{"formula": "hexafluorobutadiene adsorbed on amorphous HfO2 with 6.7 OH per nm²", "case": "coverage 0.84 per nm², intact", "xc": "r2SCAN+rVV10", "remark": "one small patch, and a learned potential made the glass", "shortest F_ads–Hf_surf bond distance [Å]": 2.86, "shortest H···F hydrogen-bond distance (surface O-H donor) [Å]": 1.98}